Formula & Symmetry & Theory & Magnetic moment per atom [Bohr magnetons per atom] \\
\hline
orthorhombic Sn3Cu2La3 & Cmcm, #63 & r2SCAN meta-GGA & 0.0 \\
Tl2Ra2Cu2HgO8 & I4mm & r2SCAN meta-GGA & 0.0 \\
SrNi(PO4)2 & C2/m & r2SCAN+U & 0.0 \\
orthorhombic Ir2Ni5Fe & Pbam, #55 & r2SCAN meta-GGA & 1.0 \\
UPt3 & P63/mmc & r2SCAN meta-GGA & 0.5 \\
cubic CrBaNaH6 & F-43m, #216 & r2SCAN meta-GGA & 0.0 \\
monoclinic MnPbNaBr5 & C2/c, #15 & r2SCAN+U+rVV10 & 0.0 \\
rhombohedral Ir3MnY2 & R-3m, #166 & r2SCAN meta-GGA & 0.5 \\
francisite-type BiCu3O8Se2I & - & r2SCAN+rVV10 & 0.2 \\
Cr3VTe8 & P-1 & r2SCAN+rVV10 & 0.7 \\
antiperovskite CuNi3N & - & r2SCAN meta-GGA & 0.2 \\
orthorhombic Al2CoFe & Pmma, #51 & r2SCAN meta-GGA & 0.0 \\
monoclinic TiPuO5 & C2/m, #12 & r2SCAN+U & 0.0 \\
monoclinic MoSnF5 & C2/c, #15 & r2SCAN+U & 0.0 \\
tetragonal manganese disilicide & I4/mmm, #139 & r2SCAN meta-GGA & 0.0 \\
CsMnPaSe3 & Cmcm & r2SCAN+rVV10 & 0.5 \\
Fe2WAl & P4/mmm & r2SCAN meta-GGA & 0.0 \\
orthorhombic Al8Rh2Mo & Immm, #71 & r2SCAN meta-GGA & 0.1 \\
orthorhombic FeVSi2 & Immm, #71 & r2SCAN meta-GGA & 0.0 \\
monoclinic Cu3Pd8 & C2/m, #12 & r2SCAN meta-GGA & 0.1 \\
orthorhombic KMn4P3O12 & Pnma, #62 & r2SCAN+U & 0.0 \\
tetragonal GaIr5Ti2B2 & P4/mbm, #127 & r2SCAN meta-GGA & 0.0 \\
hexagonal V2TeSe3 & P-6m2, #187 & r2SCAN+rVV10 & 0.0 \\
Ba2ScAu3Sb4 & P-4m2 & r2SCAN+rVV10 & 0.0 \\